Calculated properties

Q: What does DFT-PBEsol give for tetragonal AgZnAsS4 (I-4, tetragonal)?
A: The V/N is 20.7 Å³/atom.

Q: What does DFT (LDA) give for tetragonal TiVRu2 (P4/mmm, tetragonal)?
A: The V/N is 13.3 Å³/atom.

Task: estimate the DD-r²SCANH result for trigonal Cs2KAt3 (P-3m1, trigonal).
Answer: theoretical energy band gap 5.41 eV

Q: What does PET-OMAD-S+D3(BJ) (machine-learned potential) give for Zr2SnS5Se (P3m1) (at 3 GPa)?
A: The lowest zone-center optical phonon frequency (negative if imaginary) is 41.37 cm^-1.

Task: estimate the r²SCAN+SOC result for orthorhombic TiAuZnGa (Pmmm, orthorhombic).
Answer: theoretical energy band gap 0.00 eV

Task: estimate the DFT-PBEsol result for orthorhombic La2Pd2O3N (Fmmm, orthorhombic).
Answer: lowest zone-center optical phonon frequency (negative if imaginary) -318.0 cm^-1

Q: What does DFT-PBEsol give for monoclinic YTl2BiSe3S (Pm, monoclinic)?
A: The me* is 0.19 m0.

Q: What does DFT-HSE06 give for tetragonal Cu2HgSiSe4 (I-42m, tetragonal)?
A: The theoretical energy band gap is 0.94 eV.

Q: What does DFT-r2SCAN give for Zr2AgGa (Pmm2)?
A: The V/N is 19.4 Å³/atom.

Task: estimate the optB88-vdW result for tetragonal RhPt2Sn (P4/mmm, tetragonal).
Answer: lowest zone-center optical phonon frequency (negative if imaginary) 94.53 cm^-1

Q: What does DFT (LDA) give for hexagonal Cd3AlB8 (P6/mmm, hexagonal)?
A: The V/N is 10.0 Å³/atom.

Q: What does PET-MAD-S 1.6 (machine-learned potential) give for Cs5AgBr4 (I4/mmm)?
A: The V/N is 49.6 Å³/atom.

Q: What does DFT-HSE06 give for MoCu2 (P6/mmm) (remark: without LO-TO splitting)?
A: The highest-frequency Γ mode without LO–TO splitting is 255 cm^-1.

Task: estimate the PET-OMAD-S (machine-learned potential) result for tetragonal Ta8AlGaGe2 (P422, tetragonal) (biaxially strained by -2.4% in the (001) plane).
Answer: V/N 16.1 Å³/atom

Task: estimate the DFT-HSE06 result for Cu2CoSiSe4 (I-42m).
Answer: net magnetization 0.00 Bohr magnetons per atom

Q: What does DFT-HSE06 give for tetragonal BaSrCa2As2O (I4mm, tetragonal) (remark: doubtful: two programs disagree under PBEsol; without LO-TO splitting)?
A: The highest-frequency Γ mode without LO–TO splitting is 343 cm^-1.

Q: What does DFT-r2SCAN give for monoclinic Hg2Pb2AsP2Sb (C2, monoclinic)?
A: The mean distance between the mercury site and the 4 closest atoms is 2.653 Å.

Task: estimate the DFT-HSE06 result for monoclinic NiWB2 (Pm, monoclinic).
Answer: V/N 9.2 Å³/atom

Task: estimate the MACE-MPA-0 (machine-learned potential) result for tetragonal MgHfZn (P4/nmm, tetragonal) (remark: doubtful: it relaxed to a cell whose proportions differ from the given one's by over 8%).
Answer: V/N 19.5 Å³/atom

Task: estimate the DFT-r2SCAN result for tetragonal Hf2Zr2C (P4/mmm, tetragonal).
Answer: V/N 19.3 Å³/atom

Task: estimate the optB88-vdW result for orthorhombic ZrVIr (Imma, orthorhombic).
Answer: N(E) within ~0.2 eV of EF 0.798 states/eV per atom

Task: estimate the mBEEF result for tetragonal Hf3ZrPd2 (P4mm, tetragonal).
Answer: N(E) within ~0.2 eV of EF 0.637 states/eV per atom

Task: estimate the SOGGA result for monoclinic SrZrP2O8 (C2/m, monoclinic) (remark: doubtful).
Answer: hole effective mass mh* harmonically averaged over directions 5.423 m0

Q: What does DFT-HSE06 give for trigonal SrMg2H6 (P-31m, trigonal) (biaxially strained by -1.5% in the (11-20) plane) (remark: without LO-TO splitting)?
A: The highest-frequency Γ mode without LO–TO splitting is 1366 cm^-1.

Q: What does PET-OMat-S (machine-learned potential) give for tetragonal RhNi3 (I4/mmm, tetragonal) (in the CoNi3 lattice) (remark: without LO-TO splitting)?
A: The highest-frequency Γ mode without LO–TO splitting is 324 cm^-1.

Task: estimate the DFT-r2SCAN result for VZn2 (P6/mmm) (remark: not the ground state; doubtful).
Answer: V/N 13.6 Å³/atom

Q: What does N12 give for Hg4MgSeTe4 (R3m)?
A: The lowest zone-center optical phonon frequency (negative if imaginary) is 16.76 cm^-1.

Q: What does DFT-r2SCAN give for rhombohedral CaIn2PbBr6 (R3, rhombohedral) (ε_[0001] = +1.5%, uniaxial)?
A: The V/N is 37.2 Å³/atom.

Task: estimate the optB88-vdW result for monoclinic Cs2SrZn2S4 (C2/m, monoclinic) (remark: doubtful).
Answer: hole effective mass mh* harmonically averaged over directions 0.891 m0

Q: What does DFT-PBEsol give for rhombohedral PbTl2Se2O8 (R-3m, rhombohedral)?
A: The elastic Debye temperature θD is 150.8 K.

Task: estimate the DFT-PBEsol result for ErLuV2O8 (I-4).
Answer: theoretical density 6.996 g/cm3, ⟨dNN⟩ 1.822 Å, a 4.973 Å, c-axis length 10.98 Å and mean distance between the erbium site and the 8 closest atoms 2.330 Å

Q: What does mBEEF give for trigonal YInSe3 (P3m1, trigonal)?
A: The theoretical energy band gap is 1.16 eV.